{"formula": "hexagonal Ti2Fe3Al", "sg": "P63/mmc, #194", "xc": "r²SCAN", "density [g/cm³]": 5.94, "energy above competing phases [meV/atom]": -29, "cohesive energy [eV/atom]": 4.80, "states at Fermi level [per eV per atom]": 0.44}
{"formula": "AgFeO(SeO3)", "sg": "P21/c", "xc": "r²SCAN+U+rVV10", "density [g/cm³]": 5.90, "energy above competing phases [meV/atom]": 45}
{"formula": "Ba3CS", "sg": "C2/m", "xc": "r²SCAN", "density [g/cm³]": 3.71, "energy above competing phases [meV/atom]": 72, "cohesive energy [eV/atom]": 4.28, "states at Fermi level [per eV per atom]": 0.66}
{"formula": "zinc-blende AlP", "xc": "r²SCAN", "density [g/cm³]": 2.34, "energy above competing phases [meV/atom]": -587, "cohesive energy [eV/atom]": 4.23, "observed": "density = 2.4 g/cm³ (cubic, 300 K), cohesive energy = 4.2 eV per atom (zincblende)"}
{"formula": "RbMnP", "sg": "P4/nmm", "xc": "r²SCAN+rVV10", "density [g/cm³]": 3.94, "energy above competing phases [meV/atom]": -106, "cohesive energy [eV/atom]": 3.27}
{"formula": "Na2FeRuO6", "sg": "P21/c", "xc": "r²SCAN+U", "density [g/cm³]": 4.63, "energy above competing phases [meV/atom]": 101, "states at Fermi level [per eV per atom]": 0.27}
{"formula": "Ni2SiO4 olivine", "xc": "r²SCAN+U", "density [g/cm³]": 4.89, "observed": "density = 4.92 g/cm³ (liebenbergite (olivine), synthetic)"}
{"formula": "CuZrNbO5", "sg": "P21/c", "case": "no spin", "xc": "r²SCAN+rVV10", "density [g/cm³]": 5.73, "cohesive energy [eV/atom]": 6.65}